compound & space group & method & result \\
\hline
Rh2Ir & P6_3/mmc & r2SCAN & ⟨ε_2^inter⟩ (λ = 800–2500 nm) 88.6; volume-normalized absorption cross-section of a small spherical particle in water, averaged over λ = 700–1350 nm 1.5 μm² per μm³; volume-normalized absorption cross-section of a small spherical particle in water, averaged over λ = 400–700 nm 6.9 μm² per μm³ \\
Ta2Zn3Al14Ge & I4/mmm & r2SCAN & ⟨ε_2^inter⟩ (λ = 800–2500 nm) 104.1; volume-normalized absorption cross-section of a small spherical particle in water, averaged over λ = 700–1350 nm 2.2 μm² per μm³; volume-normalized absorption cross-section of a small spherical particle in water, averaged over λ = 400–700 nm 8.6 μm² per μm³ \\
Na4RuSi & P4/nmm & r2SCAN & ⟨ε_2^inter⟩ (λ = 800–2500 nm) 16.7; volume-normalized absorption cross-section of a small spherical particle in water, averaged over λ = 700–1350 nm 5.9 μm² per μm³; volume-normalized absorption cross-section of a small spherical particle in water, averaged over λ = 400–700 nm 66.1 μm² per μm³ \\
Li2PtIn & F-43m & r2SCAN & ⟨ε_2^inter⟩ (λ = 800–2500 nm) 24.5; volume-normalized absorption cross-section of a small spherical particle in water, averaged over λ = 700–1350 nm 2.0 μm² per μm³; volume-normalized absorption cross-section of a small spherical particle in water, averaged over λ = 400–700 nm 37.1 μm² per μm³ \\
Ho3MgBi5 & P6_3/mcm & r2SCAN & ⟨ε_2^inter⟩ (λ = 800–2500 nm) 31.6; volume-normalized absorption cross-section of a small spherical particle in water, averaged over λ = 700–1350 nm 5.0 μm² per μm³; volume-normalized absorption cross-section of a small spherical particle in water, averaged over λ = 400–700 nm 12.2 μm² per μm³ \\
NbMo2Al & Ama2 & r2SCAN & ⟨ε_2^inter⟩ (λ = 800–2500 nm) 60.5; volume-normalized absorption cross-section of a small spherical particle in water, averaged over λ = 700–1350 nm 3.7 μm² per μm³; volume-normalized absorption cross-section of a small spherical particle in water, averaged over λ = 400–700 nm 9.2 μm² per μm³ \\
Cu9Al3Sn & P-43m & r2SCAN & ⟨ε_2^inter⟩ (λ = 800–2500 nm) 65.0; volume-normalized absorption cross-section of a small spherical particle in water, averaged over λ = 700–1350 nm 3.4 μm² per μm³; volume-normalized absorption cross-section of a small spherical particle in water, averaged over λ = 400–700 nm 13.8 μm² per μm³ \\
PtAlO2 & R-3m & r2SCAN & ⟨ε_2^inter⟩ (λ = 800–2500 nm) 7.4; volume-normalized absorption cross-section of a small spherical particle in water, averaged over λ = 700–1350 nm 6.1 μm² per μm³; volume-normalized absorption cross-section of a small spherical particle in water, averaged over λ = 400–700 nm 21.6 μm² per μm³ \\
Bi7Te & R-3m & r2SCAN+rVV10 & ⟨ε_2^inter⟩ (λ = 800–2500 nm) 48.2; volume-normalized absorption cross-section of a small spherical particle in water, averaged over λ = 700–1350 nm 1.7 μm² per μm³; volume-normalized absorption cross-section of a small spherical particle in water, averaged over λ = 400–700 nm 7.4 μm² per μm³ \\
Ca3LaInO4 & I4mm & r2SCAN & ⟨ε_2^inter⟩ (λ = 800–2500 nm) 10.9; volume-normalized absorption cross-section of a small spherical particle in water, averaged over λ = 700–1350 nm 8.8 μm² per μm³; volume-normalized absorption cross-section of a small spherical particle in water, averaged over λ = 400–700 nm 25.0 μm² per μm³ \\
AgZnIn4 & P4/nbm & r2SCAN & ⟨ε_2^inter⟩ (λ = 800–2500 nm) 69.9; volume-normalized absorption cross-section of a small spherical particle in water, averaged over λ = 700–1350 nm 1.3 μm² per μm³; volume-normalized absorption cross-section of a small spherical particle in water, averaged over λ = 400–700 nm 5.3 μm² per μm³ \\
Pd5HgS & P4/mmm & r2SCAN & ⟨ε_2^inter⟩ (λ = 800–2500 nm) 46.1; volume-normalized absorption cross-section of a small spherical particle in water, averaged over λ = 700–1350 nm 3.8 μm² per μm³; volume-normalized absorption cross-section of a small spherical particle in water, averaged over λ = 400–700 nm 17.0 μm² per μm³ \\
ZnAl & I4_1md & r2SCAN & ⟨ε_2^inter⟩ (λ = 800–2500 nm) 52.8; volume-normalized absorption cross-section of a small spherical particle in water, averaged over λ = 700–1350 nm 2.3 μm² per μm³; volume-normalized absorption cross-section of a small spherical particle in water, averaged over λ = 400–700 nm 5.0 μm² per μm³ \\
fluorite-type CoSi2 & Fm-3m & r2SCAN & ⟨ε_2^inter⟩ (λ = 800–2500 nm) 13.9; volume-normalized absorption cross-section of a small spherical particle in water, averaged over λ = 700–1350 nm 12.0 μm² per μm³; volume-normalized absorption cross-section of a small spherical particle in water, averaged over λ = 400–700 nm 15.9 μm² per μm³ \\
ordered ScTe0.5S0.5 & P6_3/mmc & r2SCAN & ⟨ε_2^inter⟩ (λ = 800–2500 nm) 29.5; volume-normalized absorption cross-section of a small spherical particle in water, averaged over λ = 700–1350 nm 8.1 μm² per μm³; volume-normalized absorption cross-section of a small spherical particle in water, averaged over λ = 400–700 nm 25.7 μm² per μm³ \\
hexagonal Sb2Te & P-3m1 & r2SCAN+D4 & ⟨ε_2^inter⟩ (λ = 800–2500 nm) 132.5 \\
Ca4Pd & I4/mmm & r2SCAN & ⟨ε_2^inter⟩ (λ = 800–2500 nm) 30.3; volume-normalized absorption cross-section of a small spherical particle in water, averaged over λ = 700–1350 nm 5.5 μm² per μm³; volume-normalized absorption cross-section of a small spherical particle in water, averaged over λ = 400–700 nm 65.2 μm² per μm³ \\
Ca3LaIr & Pm-3m & r2SCAN & ⟨ε_2^inter⟩ (λ = 800–2500 nm) 25.0; volume-normalized absorption cross-section of a small spherical particle in water, averaged over λ = 700–1350 nm 7.7 μm² per μm³; volume-normalized absorption cross-section of a small spherical particle in water, averaged over λ = 400–700 nm 18.8 μm² per μm³ \\
MgIn2 & P4/nmm & r2SCAN+rVV10 & ⟨ε_2^inter⟩ (λ = 800–2500 nm) 77.1; volume-normalized absorption cross-section of a small spherical particle in water, averaged over λ = 700–1350 nm 0.9 μm² per μm³; volume-normalized absorption cross-section of a small spherical particle in water, averaged over λ = 400–700 nm 3.6 μm² per μm³ \\
YC & C2/m & r2SCAN+rVV10 & ⟨ε_2^inter⟩ (λ = 800–2500 nm) 23.7; volume-normalized absorption cross-section of a small spherical particle in water, averaged over λ = 700–1350 nm 9.6 μm² per μm³; volume-normalized absorption cross-section of a small spherical particle in water, averaged over λ = 400–700 nm 24.2 μm² per μm³ \\
TaVMn2 & Fm-3m & r2SCAN & ⟨ε_2^inter⟩ (λ = 800–2500 nm) 29.4; volume-normalized absorption cross-section of a small spherical particle in water, averaged over λ = 700–1350 nm 2.0 μm² per μm³; volume-normalized absorption cross-section of a small spherical particle in water, averaged over λ = 400–700 nm 7.8 μm² per μm³ \\
TiW3 & Fm-3m & r2SCAN & ⟨ε_2^inter⟩ (λ = 800–2500 nm) 27.3; volume-normalized absorption cross-section of a small spherical particle in water, averaged over λ = 700–1350 nm 5.2 μm² per μm³; volume-normalized absorption cross-section of a small spherical particle in water, averaged over λ = 400–700 nm 12.4 μm² per μm³ \\
Y3GeS2 & Immm & r2SCAN & ⟨ε_2^inter⟩ (λ = 800–2500 nm) 4.2; volume-normalized absorption cross-section of a small spherical particle in water, averaged over λ = 700–1350 nm 15.3 μm² per μm³; volume-normalized absorption cross-section of a small spherical particle in water, averaged over λ = 400–700 nm 15.4 μm² per μm³ \\